Simulation summary

| Formula | Symmetry | Case | Theory | Remark | Result |
|---|---|---|---|---|---|
| amorphous In-Ga oxide (In:Ga = 2:1) | - | O atom (bonded to 1 In and 2 Ga; 3.02 Å from the defect) at an O vacancy (charge 0; the missing O was bonded to 2 In and 1 Ga; nearest metals In at 1.7 Å, In at 1.7 Å, Ga at 2.6 Å, Ga at 3.1 Å and Ga at 3.3 Å) | HSE06 on r²SCAN geometries | such values missed their lab check; a learned potential made the glass; it may ionize in a larger cell | quadrupole coupling C_Q of ¹⁷O 5.48 MHz |
| 6L WS2 (AbA/BcB/AbA/BcB/AbA/BcB) | - | sites lettered from the bottom, anions in capitals | rev-vdW-DF2 with spin-orbit coupling | not checked against measurements | mean electrostatic potential at layer 2's atoms minus layer 1's (from the bottom) -50.7 mV; mean electrostatic potential at layer 3's atoms minus layer 2's (from the bottom) 59.2 mV; mean electrostatic potential at layer 4's atoms minus layer 3's (from the bottom) -59.2 mV; mean electrostatic potential at layer 5's atoms minus layer 4's (from the bottom) 59.1 mV; mean electrostatic potential at layer 6's atoms minus layer 5's (from the bottom) -67.9 mV |
| Cp adlayer on silicon-terminated NiSi2(111) | - | 1.15 nm² cell | rev-vdW-DF2 | not checked against measurements; a forced packing, past saturation | mean formation energy per adsorbate (6.1 per nm², against CH4(g) and H2(g)) 6.28 eV |
| t-Hf0.5Zr0.5O2 (space group P42/nmc) co-doped with 12.5% Gd and 6.25% Ti on cation sites plus 3.12% compensating V_O per O site | - | stress-free, one quasi-random Hf13Zr13Gd4Ti2O62 cell | r²SCAN+rVV10 | the tetragonal cell is distorted, and is tetragonal only on average | effective coordination number of Gd 7.4; mean bond length of Gd 2.337 Å; effective coordination number of Hf 6.8; mean bond length of Hf 2.141 Å; effective coordination number of Zr 6.5; mean bond length of Zr 2.143 Å |
| the gas-phase protolysis CoCp(CO)2 + HI → CoI(CO)2 + CpH | - | - | transition-state theory with Eckart tunneling on ωB97M-V//ωB97X-D3(BJ) | this method missed its lab check on rates; needs a change of spin, so may be far slower | log10 of the rate constant in cm³ molecule⁻¹ s⁻¹ (100 °C, triplet path, high-pressure limit) -20.6; log10 of the rate constant in cm³ molecule⁻¹ s⁻¹ (200 °C, triplet path, high-pressure limit) -18.9; log10 of the rate constant in cm³ molecule⁻¹ s⁻¹ (300 °C, triplet path, high-pressure limit) -17.7; log10 of the rate constant in cm³ molecule⁻¹ s⁻¹ (400 °C, triplet path, high-pressure limit) -16.8 |
| gas-phase reaction Mg(NEtMe)2 → MgH(NEtMe) + MeN=CHMe | - | - | ωB97M(2)//PBE0-D3(BJ) | not checked against measurements | activation enthalpy at 298 K (one step) 121.8 kJ/mol |
| InAs (F-43m) with C replacing 1.56% of the As atoms (2.8×10²⁰ cm⁻³) | - | periodic array of neutral dopants, at the undoped r2SCAN+rVV10 lattice | r2SCAN meta-GGA | not checked against measurements | mean linear lattice strain if the cell were freed -0.275 %; linear lattice strain per dopant density -9.90 Å³; computed change in the band gap from the dopants' lattice strain alone 0.045 eV |
| layered hexagonal (held flat) Al0.83Sc0.17N with Gd on 16.7% of the cation sites | - | stress-free, one quasi-random Al32Sc8Gd8N48 cell | r2SCAN meta-GGA | not checked against measurements | energy relative to the wurtzite phase 183.8 meV per formula unit |
| gaseous MnI(CO)5 | - | name: pentacarbonyliodomanganese | ωB97X-D3(BJ) | - | largest C-Mn-I angle 180 degrees |
| (101)-oriented α-cristobalite SiO2 with 4.9 single surface silanol groups per square nanometer | - | etch step (*O)Si(OH)3 + HCOOH(g) → *OH + Si(OCHO)(OH)3(g) (HCOOH breaking the last Si-O back bond; once the site has reacted with 2 H2O), 1.63 nm² cell | HSE06-D3(BJ)//r²SCAN+rVV10 | not checked against measurements | adsorption energy before reaction (negative if bound) -0.87 eV; reaction energy (from the separated reactants to the separated products) 0.90 eV; reaction energy (from the separated reactants to the separated products, at the best site found) 0.80 eV; reaction energy (from the separated reactants to the adsorbed products, before desorption) -0.31 eV; desorption energy of the gaseous product 1.22 eV |
| CHNHC adsorbed on Ru(10-11) | - | - | optB88-vdW//rev-vdW-DF2 | the same calculation in rev-vdW-DF2 missed its lab check | formation energy (against CH4(g), NH3(g) and H2(g)) 2.16 eV |
| borophosphosilicate glass with a 3:2:14 molar ratio of boron to phosphorus to silicon (model composition Si28B6P4O75) | - | reaction Si-O + H2 → Si-H + H-O of one molecule with one Si-O bond, at one 1.62 Å bond picked as typical, with the attacked Si bonded to 4 O, and the leaving O to 2 Si at an angle of 136° to the bond | r²SCAN on r²SCAN+rVV10 geometries | not checked against measurements; the glass is a bond-switching model | energy of the molecule beside the bond before it reacts (relative to the free gas and the empty glass) 0.28 eV |
| V_O near the interface of HfO2/SiO2 on Si0.75Ge0.25(001) pseudomorphically strained to Si | - | 0.3 Å into the Si0.75Ge0.25 from interface 1, the upper (001) face of Si0.75Ge0.25 against SiO2, total charge 0, reaction: among the atoms of Si-Si + HCl, a step that breaks Si-Si and O-H and forms Si-H and Si-H | r2SCAN meta-GGA | one path at one site in one model; a more direct path may be much lower; only H's modes are counted; not checked against measurements | zero-point correction to the forward barrier (with hydrogen) -0.146 eV; zero-point correction to the forward barrier (with deuterium) -0.103 eV; zero-point correction to the reverse barrier (with hydrogen) -0.061 eV; zero-point correction to the reverse barrier (with deuterium) -0.043 eV; zero-point correction to the reaction energy (with hydrogen) -0.085 eV; zero-point correction to the reaction energy (with deuterium) -0.060 eV |
| nickel monosilicide (NiSi) | Pnma, no. 62 | MnP-type structure, axes b < a < c, in compression along [010], other stresses relaxed | RPBE | not well converged with the k-mesh, so an early peak may not be real | true compressive stress (at 18% compressive strain) 9.54 GPa; true compressive stress (at 20% compressive strain) 12.7 GPa; true compressive stress (at 22% compressive strain) 17.3 GPa; true compressive stress (at 24% compressive strain) 22.7 GPa; true compressive stress (at 26% compressive strain) 29.1 GPa; true compressive stress (at 27% compressive strain) 30.6 GPa |
| O vacancy–NH complex near the amorphous SiO2/amorphous InGaZnO4 interface (model 2) | - | 1.7 Å into the amorphous SiO2 from interface 1 | HSE06 hybrid DFT | one site in one model | net spin moment (charge state +2) 0.00 μB |
| one In atom on substrate-free monolayer 1H-MoSe2 with a Mo-centred vacancy including three of its first-shell Se atoms (cut from the top face) | - | at the transition state for passing through | r²SCAN+rVV10 | - | height above the sheet's mid-plane -0.50 Å; Bader charge of In 0.62 e; Hirshfeld moment of In 0.03 μB; net spin moment 1 μB; shortest In-Se distance 2.62 Å; shortest In-Mo distance 2.81 Å |